According to HSE06, Mg2ZnSe2S (space group Cmc2_1) has a calculated band gap of 3.56 eV.
At the HSE06 level, GeTe3 (space group Pmm2) shows a calculated band gap of 0.00 eV.
At the HSE06 level, SiP2O7 (space group P63/m) shows a calculated band gap of 8.27 eV.
According to HSE06, YTa3O9 (space group P2_1/m) has a calculated band gap of 4.93 eV.